As2 Ni7 Te1 (No. 139), point defect $\mathrm{Zn_{Ni}}$ (12-fold site), 2.86% Zn doping by DFT-r2SCAN → lattice constant a 3.857 Å, lattice parameter c 17.68 Å, average nearest-neighbor distance at the 12-coordinate dopant site 2.663 Å, relative variation of the volume per atom 0.804 %
monoclinic In$_2$Ge$_2$O$_7$, point defect $\mathrm{Ca_{In}}$, 1 of 6 replaced by DFT-r2SCAN → lattice constant a 6.659 Å, b lattice parameter 8.965 Å, lattice parameter c 4.948 Å, average nearest-neighbor distance at the 6-coordinate dopant site 2.379 Å, relative variation of the volume per atom 1.137 %